Task: estimate the r2SCAN+rVV10 result for the etch step (*N)2(*NH)SiH + HF(g) + H2O(g) → (*N)2SiHF···*NH2 + H2O(g) (HF adding across the Si-N back bond (to *NH), with H2O as the proton's relay) on β-Si3N4(0001) with 6.0 × 10¹⁴ NH2/cm² and 6.0 × 10¹⁴ NH/cm² (cell area 1.50 nm²).
Answer: ZPE correction to E_a (adsorbed state → TS) -0.07 eV and zero-point energy correction to the co-adsorption energy of the two reactant molecules 0.14 eV

Q: What does LC-ωPBE-D3(BJ)/SMD//B3LYP-D4 with no outer waters give for the aqueous conversion of [Te(C2HO4)(OH)3] (seesaw, singlet, ligand bound by 1 carboxyl O, protonated at carboxyl O) to [Te(C2O4)(OH)2(H2O)] (square pyramidal, singlet, ligand bound by 2 carboxyl O) (balanced by liquid water; ligand, in any protonation state: oxalate) (remark: not checked against measurements)?
A: The ΔG° at 25 °C is 9.5 kJ mol⁻¹.

Q: What does RPBE + harmonic transition-state theory give for C migration by the interstitial mechanism in Co (P63/mmc) (ferromagnetic, in the fastest direction, within the (001) plane) (remark: this method missed its lab check on diffusivities)?
A: The common logarithm of the diffusion constant in m² s⁻¹ at 100 °C is -22.8, the common logarithm of the diffusion constant in m² s⁻¹ at 400 °C is -15.1, the common logarithm of the diffusion constant in m² s⁻¹ at 800 °C is -11.6, the diffusion E_a (local Arrhenius slope, 400 °C) is 1.27 eV and the common logarithm of the diffusion frequency factor D₀ in m²/s at 400 °C is -5.6.

Q: What does HSE06-D3(BJ)//r2SCAN+rVV10 give for the reaction GeCl3* → GeCl2* + Cl* (decomposition of an adsorbed fragment; the group's Cl moves to a surface Si atom that is two bonds from its site, and its Ge atom bonds to a surface Si atom that is two bonds from its site) at the two atoms of one dimer (Si-GeCl3 and Si-Cl) on otherwise bare Si(001)-(2×1) (2.36 nm² supercell) (remark: not checked against measurements; the surface rearranged as it relaxed)?
A: The E_rxn to the product, at the best site located is -1.17 eV.

Q: What does r2SCAN meta-GGA give for P on Si's site with added H near the interface of nitrided SiO2 on the polar faces of 4H-SiC (0.7 Å deep on the 4H-SiC side of interface 1, nitrided SiO2/Si-face 4H-SiC(0001)) (remark: one site in one model; one charge is only metastable; its depth differs with its charge; the same calculation in HSE06 missed its lab check)?
A: The thermodynamic charge-state transition energy (+1/0) measured from the valence band top of 4H-SiC is -0.32 eV.

Q: What does PBE0-D3(BJ)/SMD//B3LYP-D4 give for Sc-N bond breaking by HCl(aq) in ScN modeled as a ScF2(H2O)-NHSc(OH)2(H2O) cluster (explicit solvation by 3 extra waters, 1 molar etchant in preassociated form, bond from metal to entering group formed first) (remark: this method missed its lab check; the change with temperature is unreliable; the metal has fewer neighbors than in many solids, so may react far more easily than its film; the metal may hold too few waters; ωB97M-V's barriers on metals are below measured ones; forms with a further bridge, which can be much lower, were left out)?
A: The log10 of the pseudo-first-order Eyring rate constant per bond in s⁻¹ at 80 °C and 1 mol/L preassociated etchant is 5.2.

Task: estimate the LAK on r2SCAN geometries result for a Ga atom (bonded to 4 O; 2.92 Å from the defect) at interstitial H (charge -1; as H on metal; nearest metals Ga at 1.5 Å, Ga at 2.2 Å, Ga at 2.7 Å, Ga at 2.8 Å and Ga at 2.9 Å) in amorphous Ga2O3 (remark: such values missed their lab check; a learned potential made the glass; usually not the lowest form at this charge).
Answer: quadrupole interaction constant C_Q of the ⁷¹Ga nucleus 38.7 MHz

Task: estimate the r2SCAN molecular dynamics result for the recoil ejection of O from the surface of aminated m-HfO2(001) with 3.8 NH2 and 3.8 OH per nm², all in bridging positions (O knocked outward at 0° to the surface normal, starting 1.25 Å below the highest atom, 2 O-Hf bonds to the substrate, 1.06 nm² supercell at 0 K) (remark: not checked against measurements).
Answer: estimated outward kinetic energy E_k retained by the oxygen atom after ejection by a recoil of 11.03 eV 0.21 eV, estimated outward kinetic energy E_k retained by the oxygen atom after ejection by a recoil of 11.77 eV 0.94 eV and estimated outward kinetic energy E_k retained by the oxygen atom after ejection by a recoil of 13.8 eV 2.82 eV

Task: estimate the r2SCAN+rVV10 result for the reaction H2O(g) → O(surface) + H2(g) on initially bare CoSi2(111), ending in a Si-Co-Si trilayer, after adsorbing 0.9 O per nm² (1.10 nm² cell) (remark: not checked against measurements).
Answer: integral reaction energy at this coverage, averaged from zero coverage -0.23 eV

Q: What does r2SCAN meta-GGA give for an O atom (bonded to 1 In, 1 Ga and 1 Zn; 2.54 Å from the defect) at an O vacancy holding one H (charge +1; as H on metal; the missing O was bonded to 2 In and 2 Ga; nearest metals Ga at 1.9 Å, Ga at 2.2 Å, In at 2.4 Å, In at 2.4 Å and Zn at 3.5 Å) in amorphous In-Ga-Zn oxide (In:Ga:Zn = 2:3:1) (remark: not checked against measurements; a learned potential made the glass; without the cell's charged background, about 0.2 eV higher per unit of positive charge; with the core hole its sign may differ)?
A: The O 1s binding energy shift in the initial-state approximation, relative to the O mean in the pristine film is 0.11 eV and the defect-induced initial-state shift in the O 1s binding energy of the same atom is 0.26 eV.

Task: estimate the B3LYP-D4/C-PCM result for the first transition state in the aqueous cleavage of the Si-O bond of Si(CH3)(OH)2-OH (a cluster model of a low-k organosilicate) by OH⁻ (3 further explicit waters, etchant at 1 mol/L, associative path; at this point: Si-O forms).
Answer: Si-O bond distance (bond to the leaving group) 1.672 Å, imaginary frequency magnitude 167 cm-1, Si···O distance for the bond being formed 2.386 Å and entering group–reaction centre–leaving group angle 80 degrees

Q: What does PBEsol on HSE06 geometries give for B on Si's site next to O on N's site in Si2N2O (Cmc21) (charge -1, spin 1/2, about C1 symmetry, nucleus: Si with 1 O at 1.61 Å and 3 N at 1.73 to 1.74 Å, 2.74 Å from the atom with the most spin) (remark: this charge is never the stable one)?
A: The integrated spin magnetization in the atom's Voronoi volume is 0.004 electrons.

Task: estimate the r2SCAN meta-GGA result for a niobium substitutional on zirconium (Nb_Zr) in zirconium carbide ZrC (Fm-3m, no. 225) (chemical potentials bounded by the elemental phases or spontaneous vacancy formation, competing compounds not considered) (remark: not checked against measurements).
Answer: solution energy of Nb under Zr-rich conditions, relative to bulk Nb -0.49 eV and solution energy of Nb under C-rich conditions, relative to bulk Nb -1.64 eV

Q: What does r2SCAN+rVV10//rev-vdW-DF2 give for Ni(CH2CHCH2)2* + H* → Ni(CH2CHCH2)* + CH3CHCH2* over the Al/Ni-terminated (110) face of NiAl at an initial H coverage of 10.7 nm⁻² (supercell area of 0.94 nm²) (remark: the same calculation in rev-vdW-DF2 missed its lab check on clean surfaces' barriers; the layer rearranges into a higher form than its reference, and a lower one may exist; the clean surface was searched harder than the layer)?
A: The transition-state energy relative to that on the clean surface, both referenced to the gas phase is 1.07 eV.

Q: What does HSE06 hybrid DFT give for Al on Zr's site next to Cl on O's site in monoclinic ZrO2 (P21/c) (charge +1, spin 1/2, on the O site with 3 Zr at a mean 2.09 Å, about C1 symmetry, nucleus: O with 3 Zr at 2.06 to 2.17 Å, 2.65 Å from the atom with the most spin) (remark: this charge is never the stable one; the sign means little, as η is near 1)?
A: The quadrupolar coupling constant χ of oxygen-17 is -0.65 MHz and the asymmetry parameter η is 0.97.

Q: What does binary-encounter-Bethe (BEB) theory on G0W0 levels//ωB97X-D3(BJ) give for gaseous BMe2(acac) (name: (acetylacetonato)dimethylborane) (remark: this method missed its lab check)?
A: The peak value of the total electron ionisation cross-section Q_ion is 24.0 Å².

Task: estimate the r2SCAN+rVV10 on rev-vdW-DF2 geometries result for an ordered monolayer of the phosphonic acid C2H7O3P (R-PO(OH)2 → RPO3H* + ½ H2, R = ethyl) on bare Ta(110) surface (areal density 5.21 nm⁻², 2-molecule supercell) (remark: this kind of calculation missed its lab check; such changes were mostly too negative).
Answer: overlayer-induced change in work function ΔW -3.04 eV

Task: estimate the DFT-LDA result for antipolar orthorhombic (Pbca) Hf0.5Zr0.5O2 (clamped to the polar phase's (011) plane at +1% biaxial strain, in its own lowest orientation, one quasi-random Hf16Zr16O64 cell) (remark: not checked against measurements).
Answer: minimum pseudocubic lattice parameter 4.971 Å, intermediate edge length of the pseudocubic cell 5.026 Å and longest pseudocubic lattice parameter 5.250 Å

Task: estimate the r2SCAN with semicore states result for an O atom (bonded to 2 In and 1 Ga at 1.92 to 2.15 Å) in a-InGaO (In:Ga = 2:1) (melt-quench model no. 5, without defects) (remark: such values missed their lab check; a learned potential made the glass).
Answer: ¹⁷O quadrupole coupling constant (C_Q) 3.89 MHz

Q: What does CCSD(T) with measured sublimation enthalpies give for Ni(CH2CHCH2)2 (g) + 17 O3 (g) = Ni (s) + 6 CO2 (g) + 17 O2 (g) + 5 H2O (g)?
A: The ΔH_298K for the reaction is -65.17 eV.

Task: estimate the r2SCAN meta-GGA result for a chlorine substitutional on selenium (Cl_Se) in 2H-WSe2 (P6_3/mmc, no. 194) (2H phase, experimental lattice constants, charge state +1, C_3v symmetry).
Answer: average distance between the defect Cl atom and 3 neighboring W atoms 2.466 Å and total magnetic moment (spin contribution) 0 μB

Task: estimate the r2SCAN+rVV10 result for atomic N adsorbed on bare tetragonal SrTiO3(001), TiO2-ended (coverage 0.83 per nm²) (remark: the real surface's reconstruction is left out; a bond of the surface opens).
Answer: adsorbate net charge from Bader analysis -0.51 e, adsorption-induced change in vacuum level, ΔE_vac 0.18 eV and absolute net spin population of the adsorbate from Hirshfeld analysis 0.55 μB

Q: What does transition-state theory on PBEsol with r2SCAN+rVV10's prefactor give for one Mn adatom at the triangular-microfaceted B step of the Mg(0001) surface (remark: the same calculation in r2SCAN+rVV10 missed its lab check on barriers)?
A: The jump rate per path over the step edge to the lower terrace at 25 °C is 8.5e+06 s⁻¹, the jump rate per path over the step edge to the lower terrace at 100 °C is 8.6e+07 s⁻¹, the jump rate per path over the step edge to the lower terrace at 250 °C is 1.2e+09 s⁻¹ and the jump rate per path over the step edge to the lower terrace at 400 °C is 5.3e+09 s⁻¹.

Q: What does HSE06 hybrid DFT give for C on O's site next to La on Hf's site in HfZrO4 (Pc) (polar orthorhombic phase, Hf and Zr in alternate (001) planes, charge 0, spin 1/2, on the O site with 2 Hf and 2 Zr at a mean 2.19 Å, about C1 symmetry, nucleus: Hf with 6 O at 2.00 to 2.30 Å and 1 C at 2.17 Å, 2.17 Å from the atom with the most spin) (remark: this charge is never the stable one)?
A: The integrated spin magnetization in the atom's Voronoi volume is 0.020 electrons, the local p-channel spin population (PAW-sphere projection) is 0.001 electrons and the N_d↑ − N_d↓ in the atom's PAW sphere is 0.018 electrons.